Calculated properties

| compound | system | method | remark | result |
|---|---|---|---|---|
| monoclinic (P21/c) ZrO2 with N on 3.12% of the anion sites and F on 3.12% of the anion sites | stress-free, Zr32O60N2F2 cell | DFT-PBEsol | - | mean static permittivity (at fixed strain) 20.4; lowest principal static permittivity (at fixed strain) 17.1; middle principal static permittivity (at fixed strain) 21.5; highest principal static permittivity (at fixed strain) 22.6 |
| Ruddlesden-Popper Sr3Ti2O7 with 2 Ba for Sr in 2 formula units | lowest arrangement found, stress-free, space group I4/mmm, the ideal Ruddlesden-Popper cell's axes a ≤ b, single domain at 0 K and fixed strain | r²SCAN+rVV10 with PBEsol's Born charges and ε∞ | this method missed its lab check; functionals disagree over twofold along one direction | mean static permittivity 221; static permittivity along a 316; static permittivity along b 316; static permittivity along c 31.2 |
| tetragonal (P42/nmc) HfO$_{2}$:Mg with Mg at a cation-site fraction of 3.12% and compensating V_O at an O-site fraction of 1.56% | clamped to the polar phase's (111) plane at +1% biaxial strain, in its own lowest orientation, one quasi-random Hf31MgO63 cell | r²SCAN+rVV10 | this method missed its lab check; the tetragonal cell is distorted, and is tetragonal only on average | mean static permittivity (at fixed strain) 37.9; static permittivity normal to the film (at fixed strain, with its fourfold axis at about 55° to the film's normal) 41.3; lowest principal static permittivity (at fixed strain) 19.4; middle principal static permittivity (at fixed strain) 34.8; highest principal static permittivity (at fixed strain) 59.7 |
| tetragonal (P42/nmc) ZrO$_{2}$:Tb with Tb at a cation-site fraction of 6.25% and compensating V_O at an O-site fraction of 1.56% | stress-free, one quasi-random Zr30Tb2O63 cell | DFT-PBEsol | the same calculation in r2SCAN+rVV10 missed its lab check | mean static permittivity (at fixed strain) 43.6; lowest principal static permittivity (at fixed strain) 22.8; middle principal static permittivity (at fixed strain) 52.8; highest principal static permittivity (at fixed strain) 55.2 |
| polar orthorhombic (Pca21) ZrO2 with La on 6.25% of the cation sites and Ta on 6.25% of the cation sites | stress-free, one quasi-random Zr28La2Ta2O64 cell | DFT-HSE06 | - | mean static permittivity (at fixed strain) 26.9; static permittivity along the long axis a (at fixed strain) 22.2; static permittivity along b (at fixed strain) 29.4; static permittivity along the polar axis c (at fixed strain) 28.9 |
| tetragonal (P42/nmc) Hf0.5Zr0.5O2 with Cr on 12.5% of the cation sites and compensating vacancies on 3.12% of the O sites | stress-free, one quasi-random Hf14Zr14Cr4O62 cell | DFT-HSE06 | the same calculation in r2SCAN+rVV10 missed its lab check; the tetragonal cell is distorted, and is tetragonal only on average | mean static permittivity (at fixed strain) 29.9; lowest principal static permittivity (at fixed strain) 21.2; middle principal static permittivity (at fixed strain) 33.7; highest principal static permittivity (at fixed strain) 34.8 |
| anatase cell of 8 TiO$_{2}$ units with 1 La and 1 V occupying Ti positions | lowest arrangement found, stress-free, space group P1, the ideal anatase cell's axes a ≤ b, single domain at 0 K and fixed strain | DFT-PBEsol | the same calculation in r2SCAN+rVV10 missed its lab check; a very soft mode makes the permittivity uncertain along one axis; functionals disagree over twofold along one direction; functionals give different space groups; the cell is polar, so this may be a frozen ferroelectric's response | mean static permittivity 126; static permittivity along a 34.9; static permittivity along b 320; static permittivity along c 24.2 |
| La-doped monoclinic Hf$_{0.5}$Zr$_{0.5}$O$_{2}$ (P21/c) with La on 6.25% of cation sites and charge-compensating vacancies on 1.56% of O sites | clamped to the polar phase's (111) plane at +3% biaxial strain, in its own lowest orientation, one quasi-random Hf15Zr15La2O63 cell | r²SCAN+rVV10 | not checked against measurements | mean static permittivity (at fixed strain) 20.7; static permittivity normal to the film (at fixed strain, with its long axis at about 55° to the film's normal, its twofold axis at about 55° to the film's normal and the normal within its obtuse angle) 20.6; mean optical permittivity 4.82; lowest principal static permittivity (at fixed strain) 17.5; middle principal static permittivity (at fixed strain) 21.1; highest principal static permittivity (at fixed strain) 23.6 |
| tetragonal (P42/nmc) ZrO2 with Ca on 3.12% of the cation sites, compensating vacancies on 1.56% of the O sites and uncompensated vacancies on 1.56% of the O sites | stress-free, one quasi-random Zr31CaO62 cell | DFT-r2SCAN | the same calculation in r2SCAN+rVV10 missed its lab check | mean static permittivity (at fixed strain) 53.1; lowest principal static permittivity (at fixed strain) 20.2; middle principal static permittivity (at fixed strain) 66.5; highest principal static permittivity (at fixed strain) 72.7 |
| polar orthorhombic HfO$_{2}$ (space group 29) with cation-site Ca at 6.25% and compensating O vacancies on 3.12% of the O sublattice | (001) film at 0% biaxial strain, one quasi-random Hf30Ca2O62 cell | DFT-r2SCAN | not checked against measurements | mean static permittivity (at fixed strain) 21.3; static permittivity normal to the film (at fixed strain) 22.6; mean optical permittivity 4.58; static permittivity along the long axis a (at fixed strain) 19.2; static permittivity along b (at fixed strain) 22.1; static permittivity along the polar axis c (at fixed strain) 22.6 |
| Al/Ta co-substituted Pca2₁ HfO$_{2}$ (Al on 6.25% of cation sites, Ta on 6.25% of cation sites) | (001) film at -2% biaxial strain, one quasi-random Hf28Al2Ta2O64 cell | DFT-PBEsol | not checked against measurements | mean static permittivity (at fixed strain) 21.4; static permittivity normal to the film (at fixed strain) 22.2; mean optical permittivity 5.15; static permittivity along the long axis a (at fixed strain) 18.9; static permittivity along b (at fixed strain) 22.9; static permittivity along the polar axis c (at fixed strain) 22.2 |
| gadolinium- and fluorine-doped tetragonal Hf$_{0.5}$Zr$_{0.5}$O$_{2}$ (space group P42/nmc) with Gd on 3.12% of the cation sites and F on 1.56% of the anion sites | stress-free, one quasi-random Zr16Hf15GdO63F cell | DFT (LDA) | the same calculation in r2SCAN+rVV10 missed its lab check; functionals disagree widely | mean static permittivity (at fixed strain) 46.8; lowest principal static permittivity (at fixed strain) 19.7; middle principal static permittivity (at fixed strain) 58.8; highest principal static permittivity (at fixed strain) 62.1 |
| polar orthorhombic HfO$_{2}$ (space group 29) with cation-site Gd at 6.25% and compensating O vacancies on 1.56% of the O sublattice | (001) film at +3% biaxial strain, one quasi-random Hf30Gd2O63 cell | DFT (LDA) | not checked against measurements | mean static permittivity (at fixed strain) 24.9; static permittivity normal to the film (at fixed strain) 25.0; mean optical permittivity 5.09; static permittivity along the long axis a (at fixed strain) 21.1; static permittivity along b (at fixed strain) 28.6; static permittivity along the polar axis c (at fixed strain) 25.0 |
| polar orthorhombic (Pca21) Hf0.5Zr0.5O2 with Y on 3.12% of the cation sites, Ga on 3.12% of the cation sites and compensating vacancies on 1.56% of the O sites | stress-free, one quasi-random Hf15Zr15YGaO63 cell | DFT-HSE06 | - | mean static permittivity (at fixed strain) 23.3; static permittivity along the long axis a (at fixed strain) 19.9; static permittivity along b (at fixed strain) 24.3; static permittivity along the polar axis c (at fixed strain) 25.7 |
| tetragonal (P42/nmc) ZrO2 with B on 6.25% of the cation sites and compensating vacancies on 1.56% of the O sites | stress-free, one quasi-random Zr30B2O63 cell | r²SCAN+rVV10 | this method missed its lab check; the tetragonal cell is distorted, and is tetragonal only on average | mean static permittivity (at fixed strain) 29.9; lowest principal static permittivity (at fixed strain) 26.1; middle principal static permittivity (at fixed strain) 29.7; highest principal static permittivity (at fixed strain) 34.0 |
| Ga-doped monoclinic Hf$_{0.5}$Zr$_{0.5}$O$_{2}$ (P21/c) with Ga on 12.5% of cation sites and charge-compensating vacancies on 3.12% of O sites | clamped to the polar phase's (111) plane at 0% biaxial strain, in its own lowest orientation, one quasi-random Hf14Zr14Ga4O62 cell | r²SCAN+rVV10 | not checked against measurements; the monoclinic phase is strongly distorted | mean static permittivity (at fixed strain) 23.9; static permittivity normal to the film (at fixed strain, with its long axis at about 55° to the film's normal, its twofold axis at about 55° to the film's normal and the normal within its acute angle) 21.4; mean optical permittivity 4.60; lowest principal static permittivity (at fixed strain) 16.8; middle principal static permittivity (at fixed strain) 22.3; highest principal static permittivity (at fixed strain) 32.5 |